DFT results

(1 0 0)-oriented CaRb2F4 surface [I4/mmm, No. 139] / r2SCAN meta-GGA / surface energy per unit area 0.3 J/m^2
Sc2CuGa8 [P4/mmm] / r2SCAN meta-GGA / heat of formation -0.4 eV/atom
NiAs-type VP / r2SCAN meta-GGA / modulus of rigidity 111 GPa / elastic modulus (E) 255 GPa
(11-20)-oriented Al3NiZr2 surface [R-3m, No. 166] / r2SCAN meta-GGA / workfunction 4.2 eV
LiLuW2O8 [P2/c] / r2SCAN meta-GGA / volume per atom 12 Å3/atom
Rh2NiF9 [P321, No. 150] / r2SCAN meta-GGA / equilibrium crystal shape (ECS) elongation 1.06 / flatness of the Wulff construction 1 / percentage of total facet area from the dominant form in the equilibrium morphology 90 % / area-weighted mean surface energy from the Wulff construction 0.51 J/m^2 / formation energy E_f of 5 nm NPs -1.781 eV/atom / proportion of the equilibrium crystal habit covered by {0001} faces 6.2 %
Zr6PtGa [Pm-3] / r2SCAN meta-GGA / calculated E_gap 0.0 eV
Ni4In [I4/m], (121) surface / r2SCAN meta-GGA / surface energy per unit area 1.6 J/m^2
La2SbH3 [P-3m1] / r2SCAN meta-GGA / heat of formation -0.9 eV/atom
GaRuMg2 [P6_3/mmc, No. 194] / r2SCAN meta-GGA / net spin moment 0.0 Bohr magnetons per atom
W2CuYO8 [P2/c, No. 13] / r2SCAN meta-GGA / mass per unit volume 7.35 g cm⁻³ / energy relative to competing phases 16 meV atom⁻¹ / energy of cohesion 6.35 eV/atom
(1 1 0)-oriented RuVP2 surface [Pmc2_1, No. 26] / the study of adsorption in HSE06+D4 (starting from r²SCAN's structures) / energy change on hydrogen adsorption using the HSE06 hybrid functional with Grimme's D4 dispersion -0.55 eV / energy change on nitrogen adsorption using the HSE06 hybrid functional with Grimme's D4 dispersion -0.33 eV / HSE06-D4 adsorption energy of H relative to that of N -0.23 eV